Crystal & Symmetry & Case & Theory & Remark & Result & experimental value \\
\hline
TiIrO4 & Cmmm & - & SevenNet-l3i5 (machine-learned potential) & - & shear modulus (Hill average) 77.48 GPa; Young's modulus (Hill average) 209.2 GPa & - \\
ordered LiCl0.5I0.5 & R-3m, #166 & (11-20) facet, 10.0 Å slab & PBE & - & surface energy 0.1 J/m² & - \\
InGaAlSb3 & Imm2, #44 & (100) facet, 6.7 Å slab & PBE+D3 & - & computed band gap 0.0 eV & - \\
ordered Hf0.5Ti0.5MoO4 & Pmmm, #47 & - & PET-OMat-S (machine-learned potential) & - & volume 12 Å³ per atom & - \\
CuInO2 (copper indium oxide) & P3m1, #156 & (11-20) facet, 7.0 Å slab & r²SCAN & - & work function 4.7 eV & - \\
Ba3P4 & Fdd2, #43 & (010) facet, 18.3 Å slab & HSE06@PBE & - & computed band gap 1.0 eV & - \\
ordered LiTa0.5Nb0.5O3 & R3, #146 & - & LDA & - & density 6.253 g/cm³; mean distance to the nearest neighbour 1.921 Å; lattice constant a 5.078 Å; lattice constant c 13.69 Å; mean distance from Nb to its 6 nearest neighbours 1.978 Å; mean distance from Ta to its 6 nearest neighbours 1.982 Å & - \\
MoO3 (molybdenum(VI) oxide) & P4/nmm, #129 & - & SevenNet-0 (machine-learned potential) & - & highest zone-centre vibration of the computed cell 923.1 cm⁻¹ & - \\
VO2 & - & (100) film, about 11 Å thick, with S for the outermost O & PBEsol & - & mean distance to the nearest neighbour 1.899 Å; height between the outermost atoms 12.09 Å; distance from a replaced site to the nearest atom of the rest of the film 2.247 Å & - \\
AgAuPb8 & C222 & - & EAM (force field) & - & volume 30 Å³ per atom & - \\
TiPtSi2 & Pmn21 & (100) surface, 6.1 Å film & PBE & - & work function 4.6 eV & - \\
Cd2ZnS2Se & I-4m2, #119 & (100) facet, 6.1 Å slab & LDA & - & ionization energy 5.8 eV & - \\
α-gallium nitride & - & (10-10) facet, 11.0 Å slab & PBEsol & - & surface energy 1.8 J/m² & - \\
Fe2RhCo & Fm-3m & (110) surface, 8.2 Å film & PBEsol & - & surface energy 2.3 J/m² & - \\
Si3CGe2 & P3m1, #156 & neutral germanium vacancy (site 2 of 2), pure-element reservoirs, 24-atom supercell & PBE & doubtful: it includes the strain energy of another functional's geometry & formation energy 1.2 eV & - \\
InGaAl2O6 & R3 & neutral O interstitial, 40-atom cell & PBEsol & - & largest shift of a host atom 0.688 Å & - \\
ordered Mg0.5Hg0.5S & R3m, #160 & - & AM05 & - & volume 25 Å³ per atom & - \\
BN (boron nitride) & P-6m2, #187 & sheet, 3-layer & LDA & - & electron affinity 1.8 eV & BN (cubic, F-43m): electron affinity -0.3 eV \\
ordered Hf0.5Zr0.5GeS & P4mm, #99 & neutral zirconium vacancy, simulation box of 24 atoms & PBE & - & mean outward shift of the defect site's first shell of neighbours 0.004 Å; largest shift of a host atom 0.108 Å & - \\
InSn3 & Fm-3m & - & PBE+D3 & - & highest zone-centre vibration of the computed cell 81.57 cm⁻¹ & - \\
TiVO4 & Pmn2_1, #31 & (100) facet, 8.7 Å slab & r²SCAN & doubtful: it includes the strain energy of another functional's geometry & surface energy 1.3 J/m² & - \\
Ti3MoAl8 & Amm2 & neutral Ti vacancy (site 3 of 3), 36-atom cell, from the pure elements & optB88-vdW & doubtful: it includes the strain energy of another functional's geometry & formation energy 1.3 eV & - \\
ordered Ge0.25Si0.75 & R3m, #160 & (11-20) facet, slab thickness 5.8 Å, H-passivated & HSE06@PBE & - & computed smallest direct gap 2.139 eV & - \\
CrMoCN & P3m1 & Sb substituting for Mo, 1 in 9 & PBE & doubtful & lattice constant a 2.839 Å; lattice constant c 5.477 Å; mean distance from the doped site to its 6 nearest neighbours 2.332 Å; change in volume per atom 2.655 % & - \\